Simulation summary

PBEsol gives TaPd (P4/mmm, No. 123) an elastic Debye temperature of 319.0 K.
PBEsol gives HgGa4P4S (R3m, No. 160) an elastic Debye temperature of 355.0 K.
HSE06 gives CdScSe2 (R-3m, No. 166) an elastic Debye temperature of 235.5 K.
PBEsol gives VMoC2 (R3m, No. 160) an elastic Debye temperature of 843.3 K.
N12 gives Li2BaSrP2 (P-3m1, No. 164) an elastic Debye temperature of 351.8 K.
r²SCAN predicts that ScTe (scandium monotelluride) (P-6m2, No. 187) has an elastic Debye temperature of 316.9 K.
PBEsol gives GaAl3AsSb3 (Amm2) an elastic Debye temperature of 283.2 K.
r²SCAN gives SnGe3STe3 (Pm) an elastic Debye temperature of 202.2 K.
PBEsol gives orthorhombic cadmium diphosphide an elastic Debye temperature of 310.2 K.
r²SCAN gives La2Pt2Hg (Immm, No. 71) (remark: doubtful: it relaxed to a cell whose proportions differ from the given one's by over 8%) an elastic Debye temperature of 160.7 K.
PBEsol predicts that CrNi2Ag (P4/mmm, No. 123) has an elastic Debye temperature of 423.5 K.
HSE06 gives SrHfPd2 (P4/mmm, No. 123) an elastic Debye temperature of 225.8 K.